Simulation summary

rock-salt HgS [Fm-3m] was studied in PBE (remark: doubtful: it includes the strain energy of another functional's geometry), where its E − EZB equals 181.1 meV atom⁻¹.
Within GFN1-xTB (tight binding), 6H-SiC is found to have an E − EZB of 14.23 meV atom⁻¹.